First-principles data

Ca₂Cd₂As₃ in C2/m by r²SCAN -> V/N 24.2 Å^3/atom
Gd₃CoAl₃Ge₂ in P6̄2m by r²SCAN -> V/N 19.6 Å^3/atom
ZrCu₆In₆ in Immm by r²SCAN -> main component V_zz of the EFG tensor at Zr -2.44 ×10²¹ V/m², EFG asymmetry (Zr) 0.36, magnitude of the Zr quadrupole coupling constant 10.4 MHz, highest Zr NQR frequency 3.04 MHz
NaCuPaS₃ in Cmcm by r²SCAN -> E_above_hull 14 meV per atom, E_coh 4.82 eV/atom, crystallographic density D_x 5.18 g/cm³, heat of formation with spin-orbit effects included -1.444 eV/atom
C14H12ClCuN2O4 in C2/c by r²SCAN with spin–orbit coupling -> hole-band spin splitting 0.00 meV, VB spin-splitting coefficient α 0.00 eV Å, spin-orbit-induced spin splitting in the conduction band 0.00 meV, spin-splitting parameter α of the conduction band 0.00 eV Å
Ba₂Pt₅Ag₅ in Pmmm by r²SCAN -> density of states at the Fermi level 0.30 per eV per atom
Zr₂AuZn in Amm2 by r²SCAN -> main component V_zz of the EFG tensor at Zn 6.65 ×10²¹ V/m², EFG asymmetry (Zn) 0.05, magnitude of the Zn quadrupole coupling constant 19.6 MHz, highest Zn NQR frequency 5.88 MHz
Mg₄RuIrSi₂ in P6̄m2 by r²SCAN -> shear modulus 63.2 GPa, modulus of elasticity 158 GPa, ν 0.25, crystallographic density D_x 5.53 g/cm³, B 96.0 GPa, universal anisotropy 0.47
Tl3Bi2SbSe6 in C2/m, 121Sb Mössbauer spectrum by r²SCAN+rVV10 -> Sb isomer shift δ (vs. InSb) -7.91 mm/s, Sb quadrupole interaction eQV_zz 0.16 mm/s, main component V_zz of the EFG tensor at Sb -0.37 ×10²¹ V/m², EFG asymmetry (Sb) 0.70
C₄H₄F₃LiO₆S in P2₁/c by r²SCAN+rVV10 -> mean Bader atomic volume of lithium 3.1 Å³, mean Bader atomic volume of hydrogen 6.0 Å³, mean Bader atomic volume of carbon 5.6 Å³, mean Bader atomic volume of oxygen 16.5 Å³, mean Bader atomic volume of sulfur 4.8 Å³, mean Bader atomic volume of fluorine 14.7 Å³
CsK₂AgBr₄ in Cmcm by r²SCAN+rVV10 -> number of electrons in occupied 4p states per Br atom 5.7, centroid of the occupied Br 4p PDOS (E_VBM = 0) -1.26 eV
InAlO3 in P63/mmc by r²SCAN -> average QTAIM charge of In 1.98 e, average QTAIM charge of Al 2.58 e, average QTAIM charge of O -1.52 e
Fe₂Pd₈Cu in C2/m by r²SCAN -> net magnetic moment μ 0.82 μ_B/atom
La2AgCuO2S2 in P-4m2 by r²SCAN -> number of electrons in occupied 3d states per Cu atom 9.8, centroid of the occupied Cu 3d PDOS (E_VBM = 0) -1.48 eV, number of electrons in occupied 2p states per O atom 4.7, centroid of the occupied O 2p PDOS (E_VBM = 0) -3.08 eV, number of electrons in occupied 3p states per S atom 4.9, centroid of the occupied S 3p PDOS (E_VBM = 0) -3.10 eV
Ag₂CdSiTeS₃ in Cm by r²SCAN shifted to the HSE06 gap -> n_∞ 2.53, ε_inf 6.42, refractive index at 589 nm 2.78, long-wavelength birefringence 0.121, birefringence at 589 nm 0.266, direct optical absorption onset E_onset at 1 μm⁻¹ 2.03 eV
Ni₉Zn₂Sb in P4/mmm by r²SCAN -> mean Bader atomic volume of nickel 11.3 Å³, mean Bader atomic volume of zinc 10.6 Å³, mean Bader atomic volume of antimony 15.7 Å³